First-principles data

We ran r2SCAN+rVV10 on the reaction Si-H* + Ge2H6 → Si-GeH3* + GeH4 (ligand exchange on a hydrogen-ended surface; GeH3 = germyl) on H-terminated Si(100)-(2×1) with one H per dimer atom (cell area 1.18 nm²) and found that its TS bond length of the new H-Ge bond is 1.72 Å, its TS bond length of the new Ge-Si bond is 2.97 Å, its saddle-point distance R(Si···H) of the bond broken in the reaction is 1.78 Å, its Ge-Ge distance at the transition state (a bond that the reaction breaks) is 2.86 Å and its TS imaginary frequency (lower bound) is 418 cm-1.
When the reaction CH3* → CH2* + H* (decomposition of an adsorbed fragment; the group's H moves to a surface Ge atom that is three or more bonds from its site) at the two atoms of one dimer (Ge-CH3 and Ge-H) on (001)-(2×1) surface of Ge, clean away from the reaction site (2.56 nm² supercell) is calculated with r2SCAN+rVV10, the d(H–Ge) at the TS (bond formed) is 1.60 Å, the transition-state interatomic distance of the C–H bond broken in the reaction is 2.14 Å and the lower bound on the TS imaginary frequency is 681 cm-1.